## gas-phase ligand exchange NbH3Cp2 + Zn(C2H5)2 → NbH2(C2H5)Cp2 + ZnH(C2H5)
ωB97X-D3(BJ) results
interatomic distance R(Nb-C) of the newly created bond in the first product: 2.29 Å
Mayer bond order of the new Nb-C bond in the first product: 0.97
net atomic charge of Nb in the first product by Hirshfeld partitioning: 0.48 e
d(Zn–H) of the new bond in the second product: 1.54 Å
second-product Mayer bond order for the newly created Zn–H bond: 0.94
charge on the zinc centre in the second product by Hirshfeld partitioning: 0.41 e